DFT results

* amorphous Al2O3 with 7.2×10¹⁴ OH/cm², reaction C4H12NOSi* + H* → C4H13NOSi at a full inhibitor layer of bis(dimethylamino)dimethylsilane (bound by SiMe2(NMe2)2 + H* → SiC4H12N* + C2H7N; 1.8 per nm²), 1.11 nm² surface unit cell: rev-vdW-DF2//r2SCAN+rVV10 (remark: r2SCAN+rVV10 missed its lab check on layers' densities and losses; one patch of a glass that a learned potential made; the slab has a lower form) activation energy Ea 0.39 eV, reaction energy ΔE, products in the adsorbed state 0.32 eV, reaction energy with products at infinite separation 1.56 eV, ΔE_des (gaseous product) 1.24 eV
* gas-phase dissociative electron capture by Ga(O2CH)3 to give O2CH and the rearranged Ga(O2CH)2⁻ anion: ωB97M-V//ωB97X-D3(BJ) (remark: not checked against measurements) thermochemical threshold at 0 K 1.94 eV
* amorphous In-Ga-Zn oxide (In:Ga:Zn = 4:2:3), O atom (bonded to 1 In, 2 Ga and 1 Zn; 3.23 Å from the defect) at an O vacancy (charge +2; the missing O was bonded to 2 In and 1 Ga; nearest metals In at 2.3 Å, In at 2.3 Å, Ga at 2.4 Å, Zn at 2.6 Å and Zn at 3.4 Å): DFT-r2SCAN (remark: such values missed their lab check; a learned potential made the glass; the sign means little, as η is near 1) oxygen-17 quadrupolar coupling C_Q 1.98 MHz, EFG tensor asymmetry 0.96
* monoclinic HfO2, complex of substitutional fluorine on the oxygen site and substitutional indium on the hafnium site (F_O–In_Hf), net charge 0, at the O lattice position having 3 Hf atoms 2.04 to 2.14 Å away: DFT-r2SCAN Bader partial charge q on one oxygen atom lying 3.1 Å from the defect center -1.30 e, mean QTAIM charge q(O) of 2 atoms 3.2 Å from the centre of the defect -1.35 e, Bader partial charge q on one oxygen atom lying 3.3 Å from the defect center -1.33 e, Bader partial charge q on one oxygen atom lying 3.6 Å from the defect center -1.30 e, mean QTAIM charge q(O) of 2 atoms 3.7 Å from the centre of the defect -1.33 e, Bader partial charge q on one oxygen atom lying 3.8 Å from the defect center -1.35 e
* O vacancy near the HfO2/SiO2/Si0.75Ge0.25(001) interface (Si0.75Ge0.25 strained to Si), 2.2 Å into the amorphous SiO2 from interface 1, the upper (001) face of Si0.75Ge0.25 against SiO2, at a site bonded to 2 Si: TASK (remark: one site in one model; one charge is only metastable; not converged with the cell's size; the same calculation in HSE06 missed its lab check) (+2/+1) charge transition level above the VBM of Si0.75Ge0.25 -1.83 eV, (+1/0) charge transition level above the VBM of Si0.75Ge0.25 -0.78 eV
* Si(100)-(2×1), with one H on each dimer atom, reaction Si-H* + TiI4 → Si-TiI3* + HI, 1.18 nm² cell, gas at 10 Pa: transition-state theory on optB88-vdW//r2SCAN+rVV10 (remark: r2SCAN+rVV10 missed its lab check on sticking probabilities; with estimated vibrations) log10 of the net rate per site in s⁻¹ at 150 °C, ignoring competing reactions -14.6, log10 of the net rate per site in s⁻¹ at 250 °C, ignoring competing reactions -12.0, log10 of the net rate per site in s⁻¹ at 350 °C, ignoring competing reactions -10.3, log10 of the net rate per site in s⁻¹ at 450 °C, ignoring competing reactions -9.0
* Cl_O in free-standing monolayer BiOCl: r2SCAN+rVV10 (remark: the same atoms are lower as another defect; such values missed their lab check) ε(1+/0) − Ev 2.77 eV, Ec − ε(1+/0) 0.42 eV, (+1/0) charge transition level relative to the vacuum level -4.94 eV, ε(0/1-) − Ev 3.25 eV, Ec − ε(0/1-) -0.05 eV, (0/-1) charge transition level relative to the vacuum level -4.46 eV
* gaseous GaH(AsH3), name: (arsine)hydridogallium: B2GP-PLYP-D3(BJ)//ωB97X-D3(BJ) (remark: not checked against measurements) vertical ionization energy 7.74 eV, adiabatic ionization energy (AIE) 7.31 eV, vertical electron affinity (VEA) 0.07 eV, electron affinity E(optimized neutral) − E(optimized anion) 0.18 eV, anion vertical detachment energy 0.28 eV
* amorphous InGaZnO4 of low density (5.24 g/cm³), 24 Zn atoms, defect-free, quenched sample 2: DFT-r2SCAN (remark: not checked against measurements; a learned potential made the glass) mean Zn 1s core-level binding-energy shift in the initial-state approximation for the 17 sites bonded to 4 O, with respect to the mean of all Zn sites 0.07 eV, mean Zn 1s core-level binding-energy shift in the initial-state approximation for the 7 sites bonded to 5 O, with respect to the mean of all Zn sites -0.18 eV
* Sb-doped SnO2 (P42/mnm, 4.17% of Sn sites substituted, 1.1×10²¹ cm⁻³), neutral dopants in a periodic supercell, undoped r2SCAN lattice parameters, without SOC: DFT-r2SCAN (remark: the same calculation in HSE06 missed its lab check) computed doped-minus-undoped band gap difference using the host-like band edges -0.132 eV
* amorphous Ga-Zn oxide (Ga:Zn = 1:5), O atom (bonded to 2 Ga and 1 Zn; 3.46 Å from the defect) at interstitial H (charge -1; as H on metal; nearest metals Ga at 1.6 Å, Zn at 2.0 Å, Zn at 2.8 Å, Zn at 2.9 Å and Zn at 3.1 Å): DFT-r2SCAN (remark: not checked against measurements; a learned potential made the glass; usually not the lowest form at this charge; includes a lasting rearrangement of the glass; without the cell's charged background, about 0.2 eV higher per unit of positive charge; with the core hole its sign may differ) initial-state contribution to the O 1s binding energy shift from the average over O atoms in the defect-free film 0.29 eV, change in the atom's initial-state O 1s binding energy on introducing the defect 0.09 eV
* diamond(111), with one H on each top C atom, recoil ejection of CH from the surface, kick along the outward normal to the group CH as a whole, which has 3 C-C bonds to the surface and whose C lies 1.10 Å below the highest atom, 0.88 nm² cell at 0 K, one trajectory after a recoil of 15.74 eV: r2SCAN molecular dynamics maximum slab-atom displacement d_max as the CH clears the surface 0.15 Å
* ZrSi2 [Cmcm], substitutional nickel on the silicon site (Ni_Si), Si 4c site with nearest-neighbor Si at 2.60 Å: DFT-r2SCAN (remark: not checked against measurements) relative formation energy of Ni (most stable site = 0) under extreme Zr-rich conditions, at which a native defect forms at no energy cost 0.10 eV, relative formation energy of Ni (most stable site = 0) under extreme Si-rich conditions, at which a native defect forms at no energy cost 1.44 eV, formation energy above that of the most favorable Ni site, for chemical potentials at the middle of their allowed range 0.10 eV
* antiperovskite Sc3InC, r2SCAN-relaxed structure: DFT-r2SCAN (remark: its Fermi surface is small, so slight doping could change this greatly) ρ₀λ figure of merit in the constant-mean-free-path approximation 229 ×10⁻¹⁶ Ω m²
* the gas-phase dissociation SiCl2(PH3) → SiCl2 + PH3: B2GP-PLYP-D3(BJ)//ωB97X-D3(BJ) (remark: not checked against measurements) BDE(0 K) 0.37 eV
* (111) SrTiO3/BaTiO3 perovskite SL, 2 and 2 cation planes in turn, stress-free, space group Cm, pseudocubic axes a ≤ b ≤ c: r2SCAN+rVV10 (remark: not checked against measurements) unit-cell edge length a 3.948 Å, cell parameter along the b axis 3.949 Å, lattice parameter c 3.954 Å, unit-cell volume per formula unit (V/Z) 61.66 Å³, average bond angle at the anions bridging octahedra 173.9 deg, max. cell-angle deviation from 90° 0.2 deg
* the gas-phase dissociation FeBr2(CO)4⁺ → FeBr(CO)4 + Br⁺: ωB97M-V//ωB97X-D3(BJ) (remark: not checked against measurements; the double hybrid and the other functionals disagree) ΔE_diss(0 K) 5.22 eV
* gas-phase dissociative electron attachment e⁻ + ZnMe(CH2tBu) → ZnMe + CH2tBu⁻: r2SCAN-D4//ωB97X-D3(BJ) (remark: not checked against measurements) thermochemical threshold at 0 K 2.84 eV
* amorphous SiO2 with an areal fluorine density of 4.1 atoms/nm², etch step (*O)2SiF2 + CF4(g) → (*O)SiF3 + *OCF3 (CF4 breaking the Si-O back bond), Si center, neighbors before reaction F (1.56 Å), F (1.58 Å), O (1.60 Å) and O (1.61 Å), scission of the 1.61 Å bond, 1.45 nm² cell: r2SCAN+rVV10 (remark: one patch of a glass that a learned potential made; one site of one small amorphous model; the surface is metastable, as it has a lower form) outward dipole moment of the cell at the TS relative to the unreacted surface 0.70 e Å, outward dipole moment of the cell with the products adsorbed, relative to the unreacted surface -0.14 e Å
* gaseous Ge(NHMe)(NEtMe), name: (ethylmethylamido)(methylamido)germanium: r2SCAN-D4//ωB97X-D3(BJ) (remark: not checked against measurements) vertical ionization energy 7.52 eV, adiabatic ionization energy (AIE) 7.24 eV
* amorphous mixed oxide of indium, gallium and zinc in the atomic proportions 1:4:1, Ga atom (bonded to 5 O; to 4 O without the defect; 3.27 Å from the defect) at an O vacancy (charge +2; the missing O was bonded to 3 Ga; nearest metals Ga at 1.8 Å, Ga at 2.1 Å, Ga at 2.3 Å, In at 2.8 Å and Ga at 3.3 Å): DFT-r2SCAN (remark: not checked against measurements; a learned potential made the glass; includes a lasting rearrangement of the glass; without the cell's charged background, about 0.2 eV higher per unit of positive charge; with the core hole its sign may differ) initial-state contribution to the Ga 1s binding energy shift from the average over Ga atoms in the defect-free film -0.35 eV, change in the atom's initial-state Ga 1s binding energy on introducing the defect 0.04 eV
* CH3NHC* on Co(0001): rev-vdW-DF2 nearest surface Co distance from adsorbate C 1.85 Å, d_max(C-N) within the adsorbate 1.46 Å, N-H bond length of the adsorbed species 1.02 Å, C-H bond length of the adsorbed species 1.10 Å
* Y2AlGe3 [Pnma], r2SCAN structure, axes b < a < c: LAK Sharvin conductance per unit area through the (111) plane 0.272 ×10¹⁵ S/m²
* bare NiSi(010), in the setting Pnma, whose b is the shortest axis, C atom (in C4F5; bonded to 2 F and C) of reacted hexafluorobutadiene (split into C4F5 (on Ni and Si) and F (on Si)), coverage 0.89 per nm²: r2SCAN ΔSCF on r2SCAN+rVV10 geometries (remark: its lab check passed, but had no case like this; the thin slab distorts; the surface is metastable, as it has a lower form; other products may be lower) binding energy of the C 1s photoemission line (zero at the Fermi level, calibrated using one measured line) 287.35 eV
* H-covered Al0.25Ga0.75N(0001)-(2×2) surface with N adatoms, reaction Mg(C5H5)2(g) + H* → MgC5H5* + C5H6(g) (exchange with a surface group; the molecule's C atom bonds to the surface group's H atom, and the rest of the molecule stays on the surface) at a surface N adatom, surface cell area 1.04 nm²: r2SCAN+rVV10 (remark: one random arrangement of the alloy; the saddle covers only a later part of the step) net Bader charge of the reacting N atom at the saddle point -1.86 e, net Bader charge of the reacting H atom at the saddle point 0.29 e, net Bader charge of the reacting Mg atom at the saddle point 1.71 e
* gas-phase reaction TaF4(NMe2) → TaHF4 + MeN=CH2: ωB97M-V//PBE0-D3(BJ) (remark: not checked against measurements) enthalpy change of the reaction at 298 K 213.1 kJ mol⁻¹, reaction Gibbs free energy at 298 K and 1 bar 164 kJ mol⁻¹, reaction Gibbs free energy at 500 K and 1 bar 129 kJ mol⁻¹, reaction Gibbs free energy at 700 K and 1 bar 94 kJ mol⁻¹
* gas-phase reaction Ga(OEt)3 + NH3 → Ga(NH2)(OEt)2 + EtOH: PBE0-D3(BJ) (remark: not checked against measurements; the saddle lies below the separated products; the reactants first form a complex; the barrier from the reactants' complex may be much higher) enthalpy of activation, ΔH‡, at T = 298 K for a single step, with separated reactants as the zero of enthalpy -32.1 kJ mol⁻¹, Eyring activation entropy of one step at 298 K and 1 bar, with separated reactants as reference -152 J/(mol K)
* supported Ag_2 cluster on bare TiN(100), lowest-energy structure lying parallel to the surface: r2SCAN+rVV10 minimum Ag–Ag distance within the cluster 2.70 Å, min. distance to a surface titanium atom 2.82 Å, total Bader charge of the cluster -0.48 e, sum of the Hirshfeld spin moments of the cluster atoms 0.0 μ_B, binding energy of the cluster to the surface, relative to the free cluster in the same frozen geometry (positive if bound) 1.84 eV
* Co at the Σ9 (114)[1-10] symmetric tilt boundary in face-centred cubic Cu, substitutional at Cu site, 3.69 solute atoms/nm²: r2SCAN + Landauer transport (remark: this method missed its lab check on pure metals' clean boundaries; a lower structure may exist; the solute hardly binds there; the solute's site lies off the boundary plane; the functionals differ widely on the added resistance; what a magnetic solute adds depends strongly on the functional; may not be converged) segregation-induced change in GB specific resistance 0.070 fΩ m², areal resistance 0.188 fΩ m², average probability of electron reflection 17.6 %, conductance per area from the Landauer formula 0.9338 ×10¹⁵ S/m²
* an isolated pair of neutral P and Ni atoms, lowest electronic state found, head-on collision, by centre-of-mass energy: scalar-relativistic r2SCAN (remark: not checked against measurements) minimum interatomic separation R_min in a collision at 1000 eV 0.4657 Å, minimum interatomic separation R_min in a collision at 3000 eV 0.3116 Å
* amorphous Ta2O5 with 4.7 OH per nm², reaction O-H* + Hf(NMe2)4 → O-Hf(NMe2)3* + HNMe2 (Hf(NMe2)4 = tetrakis(dimethylamido)hafnium) at a full inhibitor layer of acetylacetone (enol) (bound by Hacac + OH* → C5H7O2* + H2O; 3.1 per nm²), 1.27 nm² cell: r2SCAN+rVV10 (remark: not checked against measurements; from a constrained structure, not a true saddle; one patch of a glass that a learned potential made; the slab has a lower form) ETS relative to the separated reactants -0.54 eV, transition-state energy relative to the adsorbed state 0.31 eV
* the aqueous cleavage of the Si-Si bond of SiH2(OH)-Si(SiH3)2GeH3 (a cluster model of SiGe) by HF, 3 further explicit waters, etchant at 1 mol/L, associative path: PBE0-D3(BJ)/SMD//B3LYP-D4 (remark: this method missed its lab check) Δ‡G at 25 °C (greatest increase from the reactants or any preceding local minimum) 60.5 kJ mol⁻¹, log₁₀(k_TST/s⁻¹) per bond (25 °C, [etchant] = 1 M) 2.2